First-principles data

tetragonal NbPtAl2 (P4/mmm), ε_[001] = +1.5%, uniaxial by DFT (PBEsol) → lowest optical phonon at the zone centre (negative if imaginary) 86.49 cm⁻¹
orthorhombic Sr2Zn3 (Immm) by DFT (PBEsol) → density of states within about 0.2 eV of the Fermi level 0.567 states/eV per atom, shear modulus (Hill average) 16.24 GPa, Young's modulus (Hill average) 41.63 GPa, Drude plasma energy (mean over directions) 3.846 eV, resistivity times mean free path, ρλ (mean over directions) 19.12 10⁻¹⁶ Ω m², Poisson's ratio (Hill average) 0.282